We ran PBEsol ΔSCF on r2SCAN+rVV10 geometries on a C atom (in a molecule with no bond to the surface; bonded to 3 H and C) of intact adsorbed HexSH on am-SiO<sub>2</sub> with a surface OH concentration of 4.1 per nm² (surface concentration Γ = 0.69 nm⁻²) (remark: its lab check passed, but had no case like this; one small patch, and a learned potential made the glass; the surface is metastable, as it has a lower form) and found that its C 1s XPS peak position on a binding-energy scale zeroed at the adsorbate-free surface's vacuum level and calibrated with one measured line is 289.55 eV.